{"compound": "interstitial O near the interface of amorphous Al2O3 on amorphous InGaZn4O7", "system": "1.4 Å into the amorphous Al2O3 from interface 2, bonded to 2 Al + 1 In at charge +1, bonded to 2 Al + 1 In at charge -2", "method": "HISS", "remark": "one site in one model; a metastable level in HSE06; the defect moves or rebonds away from this site; its depth differs with its charge; the same calculation in HSE06 missed its lab check", "transition level above valence band of amorphous InGaZn4O7 (0/-1) [eV]": 2.38, "transition level above valence band of amorphous InGaZn4O7 (-1/-2) [eV]": 1.58}
{"compound": "Mo(110)/a-Al2O3/Mo(110)", "system": "Mo atom (bonded to 1 O at 2.08 Å, 9 Mo at 2.63 to 3.14 Å and 1 Al at 3.04 Å; in the electrode's outer plane) in a stack", "method": "r2SCAN ΔSCF", "remark": "atoms' shifts narrowly missed their lab check; one small model of the interface; the stack has a lower, rebuilt form", "core-level Mo 3d5/2 binding energy (from the Fermi level, calibrated to one measured line) [eV]": 228.16, "core-level Mo 3d binding-energy shift (relative to the mean line inside the electrode) [eV]": 0.08}
{"compound": "substitutional carbon defect (C_Si) near the SiO2-on-SiC interface (4H polytype, (1-100) plane)", "system": "1.1 Å into the 4H-SiC from interface 1, at a site bonded to 3 C + 1 O", "method": "HSE06", "remark": "one site in one model; one charge is only metastable; this method missed its lab check", "transition level above valence band of 4H-SiC (-1/-2) [eV]": 3.34, "transition level below conduction band of 4H-SiC (-1/-2) [eV]": -0.21, "transition level above valence band of amorphous SiO2 (-1/-2) [eV]": 5.49, "transition level below conduction band of amorphous SiO2 (-1/-2) [eV]": 1.98}
{"compound": "alpha-quartz SiO2", "space_group": "P3221, no. 154", "system": "As_i defect", "method": "r2SCAN with HSE06 band edges", "remark": "a lower state may be missing; the host's gap may be too narrow", "transition level above valence band (0/-1) [eV]": 5.65, "transition level below conduction band (0/-1) [eV]": 2.14, "transition level above valence band (-1/-2) [eV]": 6.86, "transition level below conduction band (-1/-2) [eV]": 0.94}
{"compound": "Zn(Me-amd) adsorbed on Ir(111)", "system": "Me-amd: N,N'-dimethylacetamidinate", "method": "rev-vdW-DF2", "remark": "some starts fell apart, so it may be short-lived", "shortest bond from adsorbate Zn to surface Ir [Å]": 2.50, "shortest bond from adsorbate N to surface Ir [Å]": 2.08, "Zn-N bond length within the adsorbate [Å]": 2.27, "longest C-N bond length within the adsorbate [Å]": 1.47, "C-C bond length within the adsorbate [Å]": 1.51}
{"compound": "gas-phase oxygen atom transfer reaction MoOCl4 + CO → MoCl4 + CO2", "method": "PBE0-D3(BJ)//ωB97X-D3(BJ)", "remark": "the same calculation in ωB97M-V missed its lab check on activation energies; a far lower saddle may exist", "activation enthalpy at 298 K (from separated reactants, triplet path) [kJ/mol]": 204.9}
{"compound": "formation of the loosely bound complex SnH(PH3)⁻ and a free H atom by DEA to SnH2(PH3) in the gas phase", "method": "CCSD(T)//ωB97X-D3(BJ)", "remark": "not checked against measurements; a ground state's spin is unsure", "thermochemical threshold energy at 0 K [eV]": 1.87}
{"compound": "sixth transition state in the aqueous cleavage of the Si-N bond of Si(NH2)2(OH)-NHSiH3 (a cluster model of silicon nitride) by HF", "system": "3 further explicit waters, etchant at 1 mol/L, associative path; at this point: H transfer", "method": "ωB97M-V/SMD//B3LYP-D4", "Si-N Wiberg bond order (bond to the leaving group)": 0.44, "intrinsic atomic orbital charge on the central Si [e]": 1.80, "intrinsic atomic orbital charge on the leaving N [e]": -0.94}
{"compound": "the gas-phase reaction Sn(tfac)2 → Sn(tfac) + tfac", "system": "tfac: trifluoroacetylacetonato", "method": "ωB97M(2)//PBE0-D3(BJ)", "remark": "not checked against measurements", "bond dissociation enthalpy at 298 K [kJ/mol]": 377.9}
{"compound": "polar orthorhombic (Pca21) ZrO2 with Y on 12.5% of the cation sites and compensating vacancies on 3.12% of the O sites, with the dopants filling adjacent cation planes in turn, normal to the polar phase's c axis", "system": "stress-free, Zr28Y4O62 cell", "method": "r2SCAN+rVV10", "remark": "the polar phase is strongly distorted", "volume per cation site [Å³]": 34.40, "mean polar displacement of the anions from their fluorite sites [Å]": 0.176}
{"compound": "CH3F* → CH3* + F* on Al/Co-terminated CoAl(110)", "method": "rev-vdW-DF2", "remark": "this method missed its lab check", "activation barrier from the adsorbed reactant [eV]": 0.87, "energy of the transition state relative to the gas-phase reactant [eV]": 0.65}
{"compound": "W(110) (clean surface)", "system": "reaction HfCp(NMe2)3 → C11H22HfN3* + H* (by C-H scission; HfCp(NMe2)3 = (cyclopentadienyl)tris(dimethylamido)hafnium) at a full inhibitor layer of trichloro(propyl)silane (bound by Si(nPr)Cl3 → SiC3H7* + 3 Cl*; 1.3 per nm²), simulation cell cross-section 1.48 nm²", "method": "rev-vdW-DF2//r2SCAN+rVV10", "remark": "not checked against measurements; the inhibitors move aside, over an unknown barrier", "transition-state energy (relative to the separated reactants) [eV]": -0.24, "activation barrier (from the adsorbed state) [eV]": 0.58, "shift of the transition-state energy by the inhibitor (inhibited less uninhibited surface, each at its best site) [eV]": 2.43, "reaction energy (from the separated reactants to the adsorbed products) [eV]": -1.24}